Computed values

Task: estimate the r2SCAN+rVV10 with HSE06 band edges result for a Gd dopant on a La site (Gd_{La}) in La2MgZnTe5 (space group Cmc21, orthorhombic) (4a (0, 0.13, 0.38), allowed μ_i giving the lowest defect ΔH_f).
Answer: formation energy with Fermi level in mid gap 0.22 eV

Q: What does r²SCAN give for ytterbium/4H-SiC(000-1)?
A: The interface energy is 0.82 J/m².

Task: estimate the r2SCAN with HSE06 band edges result for a N dopant on an O site (N_{O}) in calcium metagermanate wollastonite (space group P-1, triclinic) (Wyck. 2i, x/a = 0.26, y/b = 0.32, z/c = 0.27).
Answer: transition level above valence band (+3/+2) 0.47 eV

Task: estimate the r2SCAN+rVV10 with HSE06 band edges result for the zirconium nitride chloride/lead iodide vdW heterojunction.
Answer: electron barrier from the lower sheet into the upper -0.215 eV

Q: What does r2SCAN+rVV10 and r2SCAN give for AgCd2GaSe4 (space group I-42m)?
A: The hole polaron mass is 0.57 m_e.

Q: What does r²SCAN give for Fe-Si-Zr-Ga glass (12 at.% Si, 11 at.% Zr and 5 at.% Ga, balance Fe) (remark: a learned potential made the glass; the density missed its lab check)?
A: The Young's modulus is 123.292 GPa, the mean coordination by solid-angle shells is 12.435 and the mean bond length by solid-angle shells is 2.655 Å.

Q: What does HSE06 + SOC give for positive charge carriers (holes) in octalithium plumbate (space group R-3, rhombohedral)?
A: The Seebeck coefficient at 300 K (doping 1e+18 per cm³) is 789 μV/K, the Seebeck coefficient at 300 K (doping 1e+19 per cm³) is 590 μV/K, the Seebeck coefficient at 300 K (doping 1e+20 per cm³) is 393 μV/K and the Seebeck coefficient at 300 K (doping 1e+21 per cm³) is 202 μV/K.

Task: estimate the HSE06 + SOC result for Ag2HgGeO4 (space group Fmm2, orthorhombic).
Answer: undoped Seebeck coefficient (600 K) -587 μV/K and undoped Seebeck coefficient (900 K) -405 μV/K

Q: What does r²SCAN give for recoil-free γ-ray resonance absorption by iridium-193 in Cr4Rh3Ir2 (space group C2/m, monoclinic)?
A: The quadrupole splitting (Ir) is 1.00 mm/s, the field gradient Vzz (Ir) is 6.44 ×10²¹ V/m² and the field gradient's asymmetry (Ir) is 0.26.

Task: estimate the r2SCAN + SOC result for positive charge carriers (holes) in Sr3In5 (space group Cmcm, orthorhombic) (remark: The undoped crystal's own electrons and holes change the coefficient by 10 μV/K or more up to 10²¹ per cm³ at 300 K, up to 10²¹ at 600 K and up to 10²¹ at 900 K, and the second set's often at heavier doping and lower temperature too. Those values hang on the overlap, and on giving electrons and holes the same relaxation time. r2SCAN can close a real gap. HSE06 gives these bands no gap).
Answer: highest power factor over relaxation time (300 K) 0.29 ×10¹⁰ W/(m K² s) and highest power factor over relaxation time (600 K) 1.9 ×10¹⁰ W/(m K² s)

Task: estimate the r²SCAN result for YNi6Si4 (space group P-6m2, hexagonal).
Answer: lowest plasmon 18.37 eV and width of hyperbolic range 0.00 eV

Q: What does r2SCAN with HSE06 band edges give for the B self-interstitial (B_{i}) in CsTaB2O6 (space group Pmn21, orthorhombic) (remark: further charges may be stable)?
A: The transition level above valence band (+3/+2) is 3.51 eV, the transition level below conduction band (+3/+2) is 1.43 eV, the transition level above valence band (+2/+1) is 3.70 eV and the transition level below conduction band (+2/+1) is 1.24 eV.

Task: estimate the HSE06 result for a N–Sr defect pair (N_{O}–Sr_{La}) in rhombohedral lanthanum aluminum oxide (remark: the host may rearrange around N_O–Sr_La(+1)).
Answer: transition level above valence band (+2/+1) 1.41 eV, transition level below conduction band (+2/+1) 4.06 eV, transition level above valence band (+1/-1) 1.54 eV and transition level below conduction band (+1/-1) 3.92 eV

Task: estimate the r2SCAN+rVV10 result for Ba2ZnN2(110) grown on zinc orthostannate (001) [spinel (100)].
Answer: interface dipole -0.63 eV

Task: estimate the r²SCAN result for recoil-free γ-ray resonance absorption by gold-197 in PtAuSn2 (space group Pmmn, orthorhombic).
Answer: quadrupole splitting (Au) 3.37 mm/s, field gradient Vzz (Au) 31.2 ×10²¹ V/m² and field gradient's asymmetry (Au) 0.33

Q: What does r2SCAN+rVV10 give for YTeS (space group Immm, orthorhombic)?
A: The daylight through a 10 nm film is 67 %.

Task: estimate the r2SCAN with HSE06 band edges result for O vacancy in K3VO3S (space group P21/m) (site 4f at 0.05 0.52 0.24, in the growth that favours it most).
Answer: formation energy with Fermi level at valence band top (charge +2) -0.86 eV

Task: estimate the r²SCAN result for Mo2CrGe (space group P42/mmc, tetragonal).
Answer: Neel temperature 537 K

Task: estimate the r²SCAN result for recoil-free γ-ray resonance absorption by iridium-193 in Mn2IrO6 (space group Pnnm, orthorhombic).
Answer: quadrupole splitting (Ir) -3.84 mm/s, field gradient Vzz (Ir) -24.7 ×10²¹ V/m² and field gradient's asymmetry (Ir) 0.22

Q: What does r²SCAN give for Ti2Pd3Al (space group P2/m)?
A: The quadrupole coupling size (Al) is 4.87 MHz and the highest NQR line (Al) is 1.44 MHz.

Q: What does DD-RSH-CAM give for a Se-on-Tl antisite (Se_{Tl}) in Tl2GeSe3 (space group P-1, triclinic) (Wyck. 2i, x/a = 0.11, y/b = 0.44, z/c = 0.33)?
A: The transition level above valence band (+1/-1) is 0.83 eV and the transition level below conduction band (+1/-1) is 0.91 eV.

Task: estimate the HSE06 + SOC result for tetragonal LaBiOS2.
Answer: undoped Seebeck coefficient (300 K) -270 μV/K

Task: estimate the r2SCAN + SOC result for FeIr5 (space group Cmmm, orthorhombic).
Answer: orbital moments (spins along a, Fe) 0.089 μB and orbital moments (spins along b, Fe) 0.091 μB

Q: What does r2SCAN with HSE06 band edges give for an Al dopant on a Ge site (Al_{Ge}) in olivine-type dicalcium germanate (defect formation energy minimized over growth conditions)?
A: The formation energy with Fermi level at valence band top (charge +1) is 1.13 eV, the formation energy with Fermi level at valence band top (charge 0) is 1.18 eV and the formation energy with Fermi level at valence band top (charge -1) is 3.20 eV.

Q: What does r²SCAN give for TlRaIO6 (space group P312, trigonal)?
A: The rms displacement along one axis at 298 K (Tl) is 0.100 Å, the rms displacement along one axis at 298 K (Ra) is 0.104 Å, the rms displacement along one axis at 298 K (I) is 0.087 Å and the rms displacement along one axis at 298 K (O) is 0.125 Å.

Task: estimate the r2SCAN + SOC result for Ti2CrMnIr2Al2 (space group P-4m2, tetragonal).
Answer: orbital moments (spins along b, Cr) 0.035 μB, orbital moments (spins along c, Ti) 0.008 μB and orbital moments (spins along c, Cr) 0.038 μB

Task: estimate the r²SCAN result for recoil-free γ-ray resonance absorption by iridium-193 in Mo2IrPt (space group Pmmm, orthorhombic).
Answer: quadrupole splitting (Ir) 1.27 mm/s, field gradient Vzz (Ir) 7.84 ×10²¹ V/m² and field gradient's asymmetry (Ir) 0.57

Task: estimate the r2SCAN+rVV10 result for indium antimonide (111)A grown on strontium orthovanadate (0001).
Answer: interface dipole 2.33 eV

Q: What does r2SCAN+rVV10 give for Li(O2)4 (space group R-3m, rhombohedral)?
A: The net magnetic moment is 0.33 μB per atom.

Q: What does r2SCAN + SOC give for Ti3VIn2N2 (space group P3m1, trigonal)?
A: The magnetic anisotropy constant is 0.10 MJ/m³ and the magnetic anisotropy energy is 0.072 meV per magnetic atom.

Task: estimate the HSE06 result for H vacancy in C6H5Cu2N5 (space group P21/c) (site 4e at 0.15 0.18 0.44).
Answer: transition level above valence band (+1/-1) 1.60 eV and transition level below conduction band (+1/-1) 1.40 eV

Q: What does r²SCAN give for Cu 2p core-level photoemission in cubic Cu3B7O13Cl boracite (reference: copper, in space group 225) (remark: Divalent Cu's line probably comes out about 2 eV too low, so even the shift's sign may be wrong)?
A: The binding energy from the valence band top is 930.46 eV, the binding energy shift is -2.24 eV and the screening part of the shift is -1.84 eV.